Computed values

| compound | case | functional | remark | result |
|---|---|---|---|---|
| amorphous gallium zinc oxide with an atomic Ga:Zn ratio of 5:1 | Ga atom (with a share of the trapped electrons; neighbours O at 1.78, 1.96 and 2.01 Å; nearest metal Ga at 2.38 Å; 3.2 Å from the defect) at interstitial H (charge -1; as a hydroxyl; nearest metals Ga at 2.4 Å, Ga at 2.5 Å, Ga at 2.9 Å, Ga at 3.0 Å and Ga at 3.2 Å) | r2SCAN meta-GGA | not checked against measurements; a learned potential made the glass; metals trap two of the electrons; includes a lasting rearrangement of the glass; without the cell's charged background, about 0.2 eV higher per unit of positive charge; with the core hole its sign may differ | Ga 1s XPS binding energy shift (initial-state approximation) referenced to the mean of all Ga sites in the defect-free film -0.44 eV; ΔE_B(Ga 1s, initial state) with respect to the same site in the defect-free cell -0.14 eV |
| amorphous-phase InGaZnO4 | Ga atom (bonded to 4 O; 3.19 Å from the defect) at an O vacancy holding one H (charge -1; as H on metal; the missing O was bonded to 2 Ga and 1 Zn; nearest metals Ga at 1.5 Å, Ga at 1.5 Å, Zn at 2.0 Å, Zn at 3.8 Å and In at 3.8 Å) | r2SCAN meta-GGA | not checked against measurements; a learned potential made the glass; metals trap two of the electrons, and in HSE06 such forms are almost never as stable as charge +1; without the cell's charged background, about 0.2 eV higher per unit of positive charge; with the core hole its sign may differ | Ga 1s XPS binding energy shift (initial-state approximation) referenced to the mean of all Ga sites in the defect-free film -0.08 eV; ΔE_B(Ga 1s, initial state) with respect to the same site in the defect-free cell 0.03 eV |
| amorphous indium gallium oxide with an atomic In:Ga ratio of 1:5 | Ga atom (with a share of the trapped electrons; neighbours O at 1.89, 1.90 and 2.03 Å; nearest metal In at 2.62 Å; 2.48 Å from the defect) at interstitial H (charge -1; as a hydroxyl; nearest metals Ga at 2.5 Å, Ga at 2.5 Å, Ga at 2.6 Å, Ga at 2.6 Å and Ga at 3.0 Å) | r2SCAN meta-GGA | not checked against measurements; a learned potential made the glass; metals trap two of the electrons, and in HSE06 such forms are almost never as stable as charge +1; without the cell's charged background, about 0.2 eV higher per unit of positive charge; with the core hole its sign may differ | Ga 1s XPS binding energy shift (initial-state approximation) referenced to the mean of all Ga sites in the defect-free film -0.07 eV; ΔE_B(Ga 1s, initial state) with respect to the same site in the defect-free cell -0.14 eV |
| amorphous gallium zinc oxide with an atomic Ga:Zn ratio of 2:1 | Ga atom (bonded to 4 O; 2.62 Å from the defect) at interstitial H (charge +1; as a hydroxyl; nearest metals Ga at 2.4 Å, Zn at 2.4 Å, Ga at 2.6 Å, Ga at 3.1 Å and Ga at 3.3 Å) | r2SCAN meta-GGA | not checked against measurements; a learned potential made the glass; without the cell's charged background, about 0.2 eV higher per unit of positive charge; with the core hole its sign may differ | Ga 1s XPS binding energy shift (initial-state approximation) referenced to the mean of all Ga sites in the defect-free film 0.06 eV; ΔE_B(Ga 1s, initial state) with respect to the same site in the defect-free cell 0.15 eV |
| amorphous Ga2O3 | Ga atom (bonded to 4 O; 3.64 Å from the defect) at an O vacancy (charge 0; the missing O was bonded to 2 Ga; nearest metals Ga at 1.4 Å, Ga at 1.6 Å, Ga at 2.7 Å, Ga at 3.6 Å and Ga at 3.6 Å) | r2SCAN meta-GGA | not checked against measurements; a learned potential made the glass; with the core hole its sign may differ | Ga 1s XPS binding energy shift (initial-state approximation) referenced to the mean of all Ga sites in the defect-free film 0.07 eV; ΔE_B(Ga 1s, initial state) with respect to the same site in the defect-free cell 0.09 eV |
| amorphous In-Ga oxide (In:Ga = 1:1) | Ga atom (neighbours O at 1.83, 1.83, 1.85 and 1.85 Å; nearest metal Ga at 3.09 Å), defect-free, quenched sample 5 | r2SCAN meta-GGA | not checked against measurements; a learned potential made the glass | Ga 1s XPS binding energy shift (initial-state approximation) referenced to the mean of all Ga sites in the defect-free film -0.10 eV |
| amorphous oxide with a metal composition of In:Ga:Zn = 1:4:1 | Ga atom (bonded to 5 O; 3.82 Å from the defect) at an O vacancy (charge +2; the missing O was bonded to 1 Ga and 2 Zn; nearest metals Ga at 2.2 Å, Zn at 2.4 Å, Zn at 2.6 Å, Ga at 3.2 Å and Ga at 3.5 Å) | r2SCAN meta-GGA | not checked against measurements; a learned potential made the glass; includes a lasting rearrangement of the glass; without the cell's charged background, about 0.2 eV higher per unit of positive charge; with the core hole its sign may differ | Ga 1s XPS binding energy shift (initial-state approximation) referenced to the mean of all Ga sites in the defect-free film 0.24 eV; ΔE_B(Ga 1s, initial state) with respect to the same site in the defect-free cell 0.22 eV |
| amorphous Ga-Zn oxide (Ga:Zn = 1:2) | Ga atom (bonded to 6 O; to 5 O without the defect; 2.44 Å from the defect) at interstitial H (charge -1; as a hydroxyl; nearest metals Ga at 2.4 Å, Ga at 2.6 Å, Zn at 2.6 Å, Zn at 2.8 Å and Zn at 3.0 Å) | r2SCAN meta-GGA | not checked against measurements; a learned potential made the glass; metals trap two of the electrons, and in HSE06 such forms are almost never as stable as charge +1; without the cell's charged background, about 0.2 eV higher per unit of positive charge; with the core hole its sign may differ | Ga 1s XPS binding energy shift (initial-state approximation) referenced to the mean of all Ga sites in the defect-free film 0.21 eV; ΔE_B(Ga 1s, initial state) with respect to the same site in the defect-free cell 0.02 eV |